Simulation summary

* CdSb4Te7 (P-3m1): r²SCAN+D4 with independent particles and HSE06's gap spread of the onset of absorption between polarisations 0.02 eV, limiting solar efficiency of a film 500 nm thick 14.5 %, electronic permittivity by independent particles 30.67, absorption coefficient at 589 nm 92.55 per μm
* (101)-oriented MgHgSi2P4 surface (I-4): r²SCAN+rVV10 surface energy 0.99 J/m2
* GaAl4Sb5 (Imm2): G0W0 from r²SCAN (with r²SCAN's spin-orbit coupling added) computed least direct gap by G0W0 with spin-orbit coupling 1.76 eV, computed excess of the least direct gap over the band gap by G0W0 with spin-orbit coupling 0.20 eV
* MgZn2S3 (Imm2): r²SCAN+rVV10 volume 20.4 Å³/atom
* InGaBi2 (I-42d), (102) surface: PBEsol surface energy 0.37 J/m2
* CaTi2O4 (Cmcm): r2SCAN least plasma energy over polarisations 0.99 eV, ratio of the second-greatest to the greatest of the three principal plasma energies 0.71, share of sunlight that a flat surface absorbs 62 %, transmittance of daylight through a film 10 nm thick 55 %, plasmonic quality −ε1/ε2 at 633 nm 0.00, reflectance at 633 nm 38 %
* MgBe2N2 (I4/mcm): r²SCAN+rVV10 density 2.64 g/cm³, energy above competing phases 282 meV/atom, cohesive energy 4.81 eV/atom
* CuInSeS (I212121), temperature: 300: Boltzmann equation in the hybrid HSE06 mean lattice thermal conductivity at 300 K by the Boltzmann equation in HSE06 5.71 W/(m K), lattice thermal conductivity in its worst direction at 300 K by the Boltzmann equation in HSE06 5.52 W/(m K), ratio of the best direction's lattice thermal conductivity to the worst's at 300 K by the Boltzmann equation in HSE06 1.07, mean width of the phonons, as a share of their frequency, at 300 K by the Boltzmann equation in HSE06 2.87 %, share of the lattice thermal conductivity that is tunnelling between modes at 300 K by the Boltzmann equation in HSE06 1.87 %